Simulation summary

O vacancy in a-InGaZnO4 (quench rate 3 K/ps), sample-averaged, E_F = CBM, ½O2 reference
functional: DD-PBE0
remark: a learned potential made the glass; not checked against measurements
formation plus migration energy for long-range diffusion, from the lowest-energy site, charge state +2: 4.63 eV